Calculated properties

InGaZnO4 in a low-density amorphous state at 5.24 g/cm³, O atom (bonded to 2 In and 1 Zn at 1.94 to 2.23 Å), quenched structure 4, no defects by LAK on r²SCAN geometries (remark: such values missed their lab check; a learned potential made the glass) → nuclear quadrupole coupling constant C_Q of ¹⁷O 4.09 MHz